First-principles data

When Ta on Ge's site in Zn2SnGeN4 [Pmn21] is calculated with a hydrogen-like model (on r²SCAN's band mass) (remark: a hydrogen-like estimate), the HSE06 donor charge transition level below the conduction band minimum is 0.02 eV and the distance of the deepest charge transition level from the closer band edge, calculated with HSE06 is 0.02 eV. We ran the study of a defect in HSE06 (with r²SCAN's lattice and size correction) on P at the Si position (P_{Si}) in chalcopyrite magnesium silicon arsenide [I-42d, no. 122] and found that its HSE06 donor charge transition level below the conduction band minimum is 0.24 eV, its defect acceptor ionization energy E_A − E_V calculated with HSE06 is 1.57 eV and its distance of the deepest charge transition level from the closer band edge, calculated with HSE06 is 0.24 eV. When Ti at the Sr position (Ti_{Sr}) in Sr2OCl2 [Ibam, no. 72] is calculated with the study of a defect in HSE06 (with r²SCAN+rVV10's lattice and size correction), the HSE06 donor charge transition level below the conduction band minimum is 1.10 eV and the distance of the deepest charge transition level from the closer band edge, calculated with HSE06 is 2.33 eV. When Ga at the Zn position (Ga_{Zn}) in ZnIn2SnP4 [I-42m, no. 121] is calculated with a hydrogen-like model (on r²SCAN's band mass) (remark: a hydrogen-like estimate), the HSE06 donor charge transition level below the conduction band minimum is 0.01 eV and the distance of the deepest charge transition level from the closer band edge, calculated with HSE06 is 0.01 eV. We ran the study of a defect in HSE06 (with r²SCAN's lattice and size correction) on Br at the O position (Br_{O}) in Sc6WO12 [R-3, no. 148] and found that its HSE06 donor charge transition level below the conduction band minimum is 0.94 eV and its distance of the deepest charge transition level from the closer band edge, calculated with HSE06 is 0.94 eV. When Y at the Sr position (Y_{Sr}) in rock-salt strontium monoxide [Fm-3m, no. 225] is calculated with a hydrogen-like model (on r²SCAN's band mass) (remark: a hydrogen-like estimate), the HSE06 donor charge transition level below the conduction band minimum is 0.02 eV and the distance of the deepest charge transition level from the closer band edge, calculated with HSE06 is 0.02 eV. When Na on Si's site in MgGa2SiN4 [I-42m] is calculated with the study of a defect in HSE06 (with r²SCAN's lattice and size correction), the HSE06 donor charge transition level below the conduction band minimum is 3.36 eV, the defect acceptor ionization energy E_A − E_V calculated with HSE06 is 1.80 eV and the distance of the deepest charge transition level from the closer band edge, calculated with HSE06 is 1.80 eV. We ran the study of a defect in HSE06 (with r²SCAN's lattice and size correction) on Fe at an interstitial site (Fe_{i}) in Cu2GaAlS4 [I-4, no. 82] and found that its HSE06 donor charge transition level below the conduction band minimum is 0.79 eV and its distance of the deepest charge transition level from the closer band edge, calculated with HSE06 is 0.79 eV. When F at the Te position (F_{Te}) in ZnBe3Te4 [P-43m, no. 215] is calculated with the study of a defect in HSE06 (with r²SCAN's lattice and size correction), the HSE06 donor charge transition level below the conduction band minimum is 1.24 eV, the defect acceptor ionization energy E_A − E_V calculated with HSE06 is 1.45 eV and the distance of the deepest charge transition level from the closer band edge, calculated with HSE06 is 1.24 eV. We ran the study of a defect in HSE06 (with r²SCAN's lattice and size correction) on Zn at an interstitial site (Zn_{i}) in thortveitite-type indium pyrosilicate and found that its HSE06 donor charge transition level below the conduction band minimum is 0.74 eV and its distance of the deepest charge transition level from the closer band edge, calculated with HSE06 is 0.74 eV. When I at the Te position (I_{Te}) in Ga2SiTe [I-42d, no. 122] is calculated with a hydrogen-like model (on r²SCAN's band mass) (remark: a hydrogen-like estimate), the HSE06 donor charge transition level below the conduction band minimum is 0.01 eV and the distance of the deepest charge transition level from the closer band edge, calculated with HSE06 is 0.01 eV. We ran a hydrogen-like model (on r²SCAN+rVV10's band mass) on Te at the As position (Te_{As}) in ordered In0.75Al0.25As [P-43m, no. 215] (remark: a hydrogen-like estimate) and found that its HSE06 donor charge transition level below the conduction band minimum is 0.01 eV and its distance of the deepest charge transition level from the closer band edge, calculated with HSE06 is 0.01 eV. When Ca vacancy in Ca3MoO6 [R-3] is calculated with the study of a defect in HSE06 (with r²SCAN's lattice and size correction), the HSE06 donor charge transition level below the conduction band minimum is 2.40 eV, the defect acceptor ionization energy E_A − E_V calculated with HSE06 is 1.71 eV and the distance of the deepest charge transition level from the closer band edge, calculated with HSE06 is 1.71 eV. We ran the study of a defect in HSE06 (with r²SCAN's lattice and size correction) on F on N's site in Ca4ZrN4 [P-1] and found that its HSE06 donor charge transition level below the conduction band minimum is 0.57 eV and its distance of the deepest charge transition level from the closer band edge, calculated with HSE06 is 0.57 eV. We ran the study of a defect in HSE06 (with r²SCAN's lattice and size correction) on Nb at the Ti position (Nb_{Ti}) in Ba2Ti3O8 [C2/m, no. 12] and found that its HSE06 donor charge transition level below the conduction band minimum is 0.81 eV, its defect acceptor ionization energy E_A − E_V calculated with HSE06 is 4.17 eV and its distance of the deepest charge transition level from the closer band edge, calculated with HSE06 is 0.81 eV. We ran the study of a defect in HSE06 (with r²SCAN's lattice and size correction) on Mg at an interstitial site (Mg_{i}) in Ag2InBSe4 [I-4, no. 82] and found that its HSE06 donor charge transition level below the conduction band minimum is 0.51 eV and its distance of the deepest charge transition level from the closer band edge, calculated with HSE06 is 0.51 eV. When Al at the Be position (Al_{Be}) in CdBeSe2 [Pna2_1, no. 33] is calculated with a hydrogen-like model (on r²SCAN's band mass) (remark: a hydrogen-like estimate), the HSE06 donor charge transition level below the conduction band minimum is 0.03 eV and the distance of the deepest charge transition level from the closer band edge, calculated with HSE06 is 0.03 eV. We ran the study of a defect in HSE06 (on r²SCAN+rVV10's structures) on W at the Ga position (W_{Ga}) in Mg2Ga2SeS4 [P-3m1, no. 164] and found that its HSE06 donor charge transition level below the conduction band minimum is 1.11 eV and its distance of the deepest charge transition level from the closer band edge, calculated with HSE06 is 0.23 eV. When N at the O position (N_{O}) in SrO3 [Aea2, no. 41] is calculated with the study of a defect in HSE06 (with r²SCAN's lattice and size correction), the HSE06 donor charge transition level below the conduction band minimum is 3.50 eV, the defect acceptor ionization energy E_A − E_V calculated with HSE06 is 3.07 eV and the distance of the deepest charge transition level from the closer band edge, calculated with HSE06 is 1.53 eV. We ran a hydrogen-like model (on r²SCAN+rVV10's band mass) on Hf at the Bi position (Hf_{Bi}) in Bi4As2Se3 [P-3m1, no. 164] (remark: a hydrogen-like estimate) and found that its HSE06 donor charge transition level below the conduction band minimum is 0.00 eV and its distance of the deepest charge transition level from the closer band edge, calculated with HSE06 is 0.00 eV. When W at the Ta position (W_{Ta}) in Bi7Ta3O18 [P1, no. 1] is calculated with the study of a defect in HSE06 (with r²SCAN's lattice and size correction), the HSE06 donor charge transition level below the conduction band minimum is 0.87 eV, the defect acceptor ionization energy E_A − E_V calculated with HSE06 is 3.36 eV and the distance of the deepest charge transition level from the closer band edge, calculated with HSE06 is 0.87 eV. When Zn at an interstitial site (Zn_{i}) in Sc4Ti3O12 [P-1, no. 2] is calculated with the study of a defect in HSE06 (with r²SCAN's lattice and size correction), the HSE06 donor charge transition level below the conduction band minimum is 0.34 eV and the distance of the deepest charge transition level from the closer band edge, calculated with HSE06 is 1.13 eV. When a native O interstitial (O_{i}) in ZrMo2O8 (zirconium(IV) molybdate) [C2/m, no. 12] is calculated with the study of a defect in HSE06 (with r²SCAN+rVV10's lattice and size correction), the HSE06 donor charge transition level below the conduction band minimum is 2.80 eV, the defect acceptor ionization energy E_A − E_V calculated with HSE06 is 2.80 eV and the distance of the deepest charge transition level from the closer band edge, calculated with HSE06 is 1.63 eV. When Ge at the Bi position (Ge_{Bi}) in Bi4Sb2S9 [C2/c, no. 15] is calculated with the study of a defect in HSE06 (with r²SCAN+rVV10's lattice and size correction), the HSE06 donor charge transition level below the conduction band minimum is 0.96 eV, the defect acceptor ionization energy E_A − E_V calculated with HSE06 is 1.03 eV and the distance of the deepest charge transition level from the closer band edge, calculated with HSE06 is 0.96 eV. We ran the study of a defect in HSE06 (on r²SCAN+rVV10's structures) on Pd on In's site in BiIn3S4 [Cc] and found that its HSE06 donor charge transition level below the conduction band minimum is 0.41 eV, its defect acceptor ionization energy E_A − E_V calculated with HSE06 is 0.79 eV and its distance of the deepest charge transition level from the closer band edge, calculated with HSE06 is 0.57 eV. When Ta at the Hf position (Ta_{Hf}) in ordered Hf0.875Zr0.125O2 [P-1, no. 2] is calculated with the study of a defect in HSE06 (with r²SCAN's lattice and size correction), the HSE06 donor charge transition level below the conduction band minimum is 1.14 eV, the defect acceptor ionization energy E_A − E_V calculated with HSE06 is 5.09 eV and the distance of the deepest charge transition level from the closer band edge, calculated with HSE06 is 1.14 eV. When Cl at the O position (Cl_{O}) in bixbyite diindium trioxide [Ia-3, no. 206] is calculated with a hydrogen-like model (on r²SCAN's band mass) (remark: a hydrogen-like estimate), the HSE06 donor charge transition level below the conduction band minimum is 0.03 eV and the distance of the deepest charge transition level from the closer band edge, calculated with HSE06 is 0.03 eV. When interstitial N in Zn2Ti3O8 [P4332] is calculated with the study of a defect in HSE06 (with r²SCAN's lattice and size correction), the HSE06 donor charge transition level below the conduction band minimum is 1.95 eV, the defect acceptor ionization energy E_A − E_V calculated with HSE06 is 2.80 eV and the distance of the deepest charge transition level from the closer band edge, calculated with HSE06 is 2.15 eV. We ran a hydrogen-like model (on r²SCAN+rVV10's band mass) on H at an interstitial site (H_{i}) in ordered InSb0.125As0.875 [F-43m, no. 216] (remark: a hydrogen-like estimate) and found that its HSE06 donor charge transition level below the conduction band minimum is 0.00 eV and its distance of the deepest charge transition level from the closer band edge, calculated with HSE06 is 0.00 eV. We ran the study of a defect in HSE06 (with r²SCAN's lattice and size correction) on Ge at the Mg position (Ge_{Mg}) in Mg5CdS6 [C2/m, no. 12] and found that its HSE06 donor charge transition level below the conduction band minimum is 2.10 eV and its distance of the deepest charge transition level from the closer band edge, calculated with HSE06 is 0.98 eV. When interstitial Ni in In2AlSb3 [I-4m2] is calculated with the study of a defect in HSE06 (with r²SCAN+rVV10's lattice and size correction), the HSE06 donor charge transition level below the conduction band minimum is 0.45 eV and the distance of the deepest charge transition level from the closer band edge, calculated with HSE06 is 0.45 eV. When Sb at the Si position (Sb_{Si}) in moganite (silicon(IV) oxide) [C2/c, no. 15] is calculated with the study of a defect in HSE06 (with r²SCAN's lattice and size correction), the HSE06 donor charge transition level below the conduction band minimum is 4.22 eV, the defect acceptor ionization energy E_A − E_V calculated with HSE06 is 4.36 eV and the distance of the deepest charge transition level from the closer band edge, calculated with HSE06 is 3.59 eV.